compound; theory; remark; ΔrH(298 K) [kJ mol⁻¹]
protolytic elimination of HCl from RuCl₂(CO)₃ + N₂H₄ to form Ru(NH₂NH)Cl(CO)₃ in the gas phase; CCSD(T)//ωB97X-D3(BJ); the same calculation in ωB97M-V missed its lab check on transition metals' reaction enthalpies; -61.7
gas-phase protolysis Ti(N(CH3)2)4 + CH3CH(CH3)OH → Ti(CH3CH(CH3)O)(N(CH3)2)3 + HN(CH3)2; PBE0-D3(BJ)//ωB97X-D3(BJ); the same calculation in ωB97M-V missed its lab check on transition metals' reaction enthalpies; -64.2
gas-phase reaction CHCCHCCO → CHCCCCO + H; CCSD(T)//PBE0-D3(BJ); -; 352.3
gas-phase conversion of Hf(N(CH₃)₂)4 to Hf(N(CH₃)₂)3(SiCl₃) by SiHCl₃ with elimination of HN(CH₃)₂; PW6B95-D3(BJ)//ωB97X-D3(BJ); not checked against measurements; 34.6
protolytic elimination of CH₃OH from Hf(CH₃O)₄ + N₂H₄ to form Hf(NH₂NH)(CH₃O)₃ in the gas phase; r2SCAN-D4//ωB97X-D3(BJ); the same calculation in ωB97M-V missed its lab check on transition metals' reaction enthalpies; 41.2
gas-phase abstraction Al(CH3CH(CH3)O)(CH3)2 + O → Al(CH3CH(CH3)O)(CH2)(CH3) + OH; PBE0-D3(BJ)//ωB97X-D3(BJ); -; -20.0
protolysis reaction TaI₅(g) + CH₃CH(CH₃)OH(g) → Ta(CH₃CH(CH₃)O)I4(g) + HI(g); PBE0-D3(BJ)//ωB97X-D3(BJ); the same calculation in ωB97M-V missed its lab check on transition metals' reaction enthalpies; -53.7
the gas-phase ligand exchange TaHF4 + BH3 → TaH2F3 + BH2F; PBE0-D3(BJ)//ωB97X-D3(BJ); not checked against measurements; 33.3